{"formula": "Cu2NiSnO4", "sg": "P2/m", "case": "spiral order, spins rotating in 90° steps", "xc": "HSE", "net magnetization [μB per atom]": 0.0}
{"formula": "Mg3HfTi2Ag6", "sg": "Cmmm", "xc": "HSE", "net magnetization [μB per atom]": 0.3}
{"formula": "MnNi6Zn", "sg": "P-6m2", "xc": "r2SCAN-L", "net magnetization [μB per atom]": 0.8}
{"formula": "Fe4Ni", "sg": "I4/m", "xc": "r²SCAN", "net magnetization [μB per atom]": 2.3, "experiment": "Fe0.8Ni0.2 (alloy): saturation moment per atom 2.22 μB"}